Formula	Space group	System	Method	Remark	Result
Hf5YN6	C2/m	(010) face, slab thickness = 4.8 Å	HSE06 hybrid DFT	doubtful: it includes the strain energy of another functional's geometry	specific surface energy 3.39 J/m2
GaTiO3	R3c	-	r2SCAN meta-GGA	-	average DOS within approximately ±0.4 eV of the Fermi level 0.551 states/eV per atom; spin polarisation near the Fermi level 99.56 %; maximum site-projected spin moment 0.894 Bohr magnetons; formation energy referenced to the R-3c phases of Ga2O3 and Ti2O3 111.5 meV atom⁻¹
V2FeBaAgNaO8	P3m1	-	r2SCAN meta-GGA	-	E_form -2.26 eV per atom
VSe2	P-6m2	2D slab, 1L	r2SCAN+SOC	-	EA 5.23 eV
AlRuSrO6	P312	-	r2SCAN meta-GGA	-	C13 56.49 GPa; C33 112.1 GPa; C44 37.63 GPa; maximum site-projected spin moment 0.615 Bohr magnetons; polycrystalline Poisson's ratio ν (Hill average) 0.327; polycrystalline P-wave velocity 5.919 km s⁻¹
AuScO3	Cmmm	neutral Sc_{Au} (site 1 of 2), 30-atom supercell, referenced to the pure elements	r2SCAN meta-GGA	-	formation energy E_f -9.45 eV
AuAg2S2	I4/mmm	(101) surface, 3.6 Å film	vdW-DF-C09	-	average DOS within approximately ±0.2 eV of the Fermi level 0.319 states/eV per atom
In2PtSc	Cmcm	Ag_{In}, 1 in every 16 substituted	r2SCAN meta-GGA	-	ΔE_sub 0.60 eV
Al5InP4Sb2	P3m1	-	DFT (PBEsol)	-	average DOS within approximately ±0.4 eV of the Fermi level 0.113 states/eV per atom
Ag2TeS	Cmc21	(100) surface, 4.4 Å film	DFT-LDA	-	EA 3.89 eV
Ti4NiPt3Ge4	P-43m	-	SevenNet-0 (machine-learned potential)	-	polycrystalline transverse sound velocity 1.649 km s⁻¹; Debye temperature derived from elastic moduli 215.4 K
AlGa4P3As2	R3m	(11-20) face, slab thickness = 7.8 Å	r2SCAN meta-GGA	-	EA 4.07 eV